| Formula | Theory | Remark | Result |
|---|---|---|---|
| melt-quenched amorphous Hf–Al–Si–O (25.4 at.% Hf, 5.8 at.% Al, 3.1 at.% Si and 65.7 at.% O) | r2SCAN+rVV10 | a learned potential made the glass | mass density 8.06 g/cm3 |
| melt-quenched amorphous Si–Al–Hf–O (14.1 at.% Si, 11.6 at.% Al, 9.5 at.% Hf and 64.7 at.% O) | r2SCAN+rVV10 | a learned potential made the glass | mass density 4.471 g/cm3; Young's modulus 107.105 GPa; average coordination number of the cations 4.732; mean bond length 1.844 angstrom; ΔEf -3.217 eV per atom |
| amorphous Fe74Si14Zr12 | r2SCAN | a learned potential made the glass | mass density 7.09 g/cm3 |
| melt-quenched amorphous Ta–Hf–Sr–Zr–O (13.7 at.% Ta, 9.8 at.% Hf, 4.9 at.% Sr, 4.2 at.% Zr and 67.3 at.% O) | r2SCAN+rVV10 | a learned potential made the glass | mass density 7.479 g/cm3; Young's modulus 105.551 GPa; average coordination number of the cations 6.240; mean bond length 2.146 angstrom; ΔEf -3.385 eV per atom |
| melt-quenched amorphous Si–Ti–P–O (25.2 at.% Si, 3.9 at.% Ti, 3.6 at.% P and 67.3 at.% O) | r2SCAN+rVV10 | a learned potential made the glass | mass density 2.355 g/cm3; Young's modulus 59.657 GPa; average coordination number of the cations 4.086; mean bond length 1.643 angstrom; ΔEf -2.921 eV per atom |
| melt-quenched amorphous Si–Y–B–O (16.5 at.% Si, 12.8 at.% Y, 7.3 at.% B and 63.3 at.% O) | r2SCAN+rVV10 | a learned potential made the glass | mass density 3.52 g/cm3 |
| melt-quenched amorphous GeSbTeS (atomic ratio Ge:Sb:Te:S = 17:20:54.8:8.2) | a learned potential | - | mass density 5.454 g/cm3; atomic number density 30.061 atoms/nm³; average coordination number 2.872 |
| glassy Ni–Cu–Si–P (45 at.% Ni, 14 at.% Cu, 18 at.% Si and 23 at.% P) | r2SCAN | a learned potential made the glass | mass density 6.449 g/cm3; average coordination number 9.823; mean bond length 2.447 angstrom; ΔEf -0.274 eV per atom |
| melt-quenched amorphous Zn–Ga–O (35.8 at.% Zn, 11.3 at.% Ga and 52.8 at.% O) | r2SCAN+rVV10 | a learned potential made the glass | mass density 5.37 g/cm3 |
| melt-quenched amorphous GeSbSe (atomic ratio Ge:Sb:Se = 35:26:39) | r2SCAN+rVV10 | a learned potential made the glass | mass density 5.20 g/cm3 |
| an amorphous solid of 25.7% As, 4.3% Ge, 11.4% Pb, 58.6% Se by atoms | r2SCAN+rVV10 | a learned potential made the glass | mass density 5.33 g/cm3 |
| melt-quenched amorphous Ti–Zr–Nb–Si–O (12.3 at.% Ti, 9.7 at.% Zr, 6.1 at.% Nb, 4.2 at.% Si and 67.7 at.% O) | r2SCAN+rVV10 | a learned potential made the glass | mass density 4.36 g/cm3 |
| a-CoFeB (atomic ratio Co:Fe:B = 41:34:25) | r2SCAN | a learned potential made the glass | mass density 7.777 g/cm3; average coordination number 12.15; mean bond length 2.408 angstrom; ΔEf -0.020 eV per atom |
| amorphous Sb28Te41S31 | r2SCAN+rVV10 | a learned potential made the glass | mass density 5.020 g/cm3; Young's modulus 20.137 GPa; average coordination number 2.417; mean bond length 2.663 angstrom; ΔEf -0.064 eV per atom |
| melt-quenched amorphous GeSbTe (atomic ratio Ge:Sb:Te = 28:35:37) | r2SCAN+rVV10 | a learned potential made the glass | mass density 5.830 g/cm3; Young's modulus 30.630 GPa; average coordination number 3.020; mean bond length 2.781 angstrom; ΔEf 0.077 eV per atom |
| melt-quenched amorphous Al–Ta–O (16.7 at.% Al, 16.7 at.% Ta and 66.7 at.% O) | r2SCAN+rVV10 | a learned potential made the glass | mass density 5.918 g/cm3; Young's modulus 109.210 GPa; average coordination number of the cations 5.093; mean bond length 1.894 angstrom; ΔEf -3.092 eV per atom |